Simulation summary

[HSE06 (relaxed in HSE06)] interstitial H in amorphous In2O3 (in cells of 150 atoms), 150-atom sample no. 6 (remark: a learned potential made the glass; the activation energy is too high, to judge by measurements on In-Ga-Zn oxides): long-range migration barrier from the lowest-energy site, charge state +1 = 1.51 eV
[HSE06] hydrogen interstitial defect in a-Sn-Zn-O, Sn/Zn = 1/1, 155-atom supercell, sample 2 (remark: a learned potential made the glass; the activation energy is too high, to judge by measurements on In-Ga-Zn oxides): long-range migration barrier from the lowest-energy site, charge state +1 = 1.19 eV